Calculated properties

BiScTe3 (C2/m)
functional: r²SCAN+rVV10
D_calc: 6.47 g cm⁻³
formation energy ΔEcp relative to the most competing phases: 31 meV/atom
cohesive energy Ec: 3.68 eV atom⁻¹

rhombohedral O3VZr (R3c), transition: Néel
functional: HSE06 fit to orders, Monte Carlo
T_N (HSE06, fit to magnetic configurations): 117 K